We ran r2SCAN ΔSCF on r2SCAN+rVV10 geometries on a C atom (bonded to H, N and C) of intact adsorbed pyridine on clean diamond(100)-(2×1) surface with symmetric dimers (areal coverage of 0.99 per square nanometer) (remark: not checked against measurements) and found that its shift in C 1s binding energy from C bonded to H, N and C in gaseous pyridine is -0.32 eV, its initial-state part of the C 1s shift (relative to C bonded to H, N and C in gaseous pyridine) is 1.01 eV and its final-state (screening) part of the C 1s shift (relative to C bonded to H, N and C in gaseous pyridine) is -1.33 eV.

When an interstitial Ni atom (Ni_i) in hafnium diboride (space group P6/mmm) is calculated with RPBE on r2SCAN geometries (remark: not checked against measurements; may not be converged with the cell's size; it pushes an atom of B off its site), the heat of solution of Ni from bulk nickel is 5.90 eV.

We ran DFT (r2SCAN) on an O atom (bonded to 1 In, 2 Ga and 1 Zn at 1.84 to 2.27 Å) in amorphous In-Ga-Zn oxide (In:Ga:Zn = 1:4:1) (defect-free, quenched sample 5) (remark: such values missed their lab check; a learned potential made the glass) and found that its ¹⁷O NMR quadrupolar coupling parameter C_Q is -2.84 MHz and its η (EFG) is 0.56.

When SiH3N(CH3)2/NbSi2(10-12) (Si termination, CH3 precoverage 7.8 nm⁻²) (periodic surface cell of 1.53 square nanometres) is calculated with r2SCAN+rVV10//rev-vdW-DF2 (remark: may include a further rebuilding of the surface; a rough estimate, and no saddle; the path's top lies elsewhere), the energy barrier for the molecule to penetrate the adlayer, relative to the gas phase is 0.38 eV.